tetragonal CrMnN2 (I-42d, no. 122) was studied in r²SCAN+rVV10, where its max. atomic moment equals 3.26 Bohr magnetons, its saturation magnetisation μ_0M_s equals 0.00 T and its lowest energy among non-FM spin configurations, referenced to FM equals -129 meV per magnetic atom.